| Crystal | Symmetry | Functional | CIELAB lightness L* | CIELAB a* (+ red, − green) | Yellowness (b*) | CIELAB chroma C* |
|---|---|---|---|---|---|---|
| YNi2Te3 | P21/m, No. 11 | r²SCAN | 64 | -3 | 2 | 3 |